Calculated properties

compound	symmetry	system	method	result
orthorhombic PdCa$_{2}$O$_{3}$	Immm, no. 71	using the Sr$_{2}$PdO$_{3}$ cell parameters	DFT (PBEsol)	average distance from each atom to its closest neighbor 2.149 Å; ⟨d$_{NN}$⟩ (Ca site, 7-fold coordination) 2.600 Å
TaVN2	Pmm2	on the lattice of TaNbN2	r2SCAN meta-GGA	average distance from each atom to its closest neighbor 2.222 Å; ⟨d$_{NN}$⟩ (V site, 6-fold coordination) 2.227 Å
hexagonal BiBaLi	P6$_{3}$/mmc, no. 194	using the LiBaSb cell parameters	DFT (PBEsol)	average distance from each atom to its closest neighbor 3.078 Å; ⟨d$_{NN}$⟩ (Bi site, 3-fold coordination) 2.818 Å
cubic BAs	F-43m	+2.4% uniaxial strain along [001], other dimensions held	DFT (PBEsol)	average distance from each atom to its closest neighbor 2.082 Å; minimum first-shell distance around As 2.082 Å; distance from As to its farthest first-shell neighbor 2.082 Å
tetragonal AlGaScN$_{3}$	I4mm, no. 107	sheared by +3% between the [110] and [001] axes	DFT (PBEsol)	average distance from each atom to its closest neighbor 2.029 Å; minimum first-shell distance around Sc 2.157 Å; distance from Sc to its farthest first-shell neighbor 2.193 Å
cubic ZnAu	Pm$\bar{3}$m, no. 221	using the CuZn cell parameters	DFT (PBEsol)	average distance from each atom to its closest neighbor 2.519 Å; ⟨d$_{NN}$⟩ (Au site, 8-fold coordination) 2.519 Å
Ta	Im-3m	+1% biaxial strain in the (001) plane, other dimensions held	DFT (PBEsol)	average distance from each atom to its closest neighbor 2.861 Å; minimum first-shell distance around Ta 2.861 Å; distance from Ta to its farthest first-shell neighbor 2.861 Å
trigonal ordered In$_{0.5}$Al$_{0.5}$P	P3m1, no. 156	+1.6% biaxial (0001) strain at constant perpendicular cell length	DFT (PBEsol)	average distance from each atom to its closest neighbor 2.434 Å; minimum first-shell distance around In 2.525 Å; distance from In to its farthest first-shell neighbor 2.568 Å
orthorhombic PtIrMoW	Pmm2, no. 25	using the WMoIrCu cell parameters	DFT (PBEsol)	average distance from each atom to its closest neighbor 2.679 Å; ⟨d$_{NN}$⟩ (Pt site, 12-fold coordination) 2.712 Å
face-centered cubic Pd	-	sheared by +3.38% between the [110] and [001] axes	DFT (PBEsol)	average distance from each atom to its closest neighbor 2.708 Å; minimum first-shell distance around Pd 2.708 Å; distance from Pd to its farthest first-shell neighbor 2.774 Å
tetragonal HfTa$_{3}$C$_{4}$	P4/mmm, no. 123	using the Ta$_{3}$TiC$_{4}$ cell parameters	DFT (PBEsol)	average distance from each atom to its closest neighbor 2.193 Å; ⟨d$_{NN}$⟩ (Hf site, 6-fold coordination) 2.213 Å
CsCl-type GaNi	-	using the NiAl cell parameters	DFT (PBEsol)	average distance from each atom to its closest neighbor 2.478 Å; ⟨d$_{NN}$⟩ (Ga site, 8-fold coordination) 2.478 Å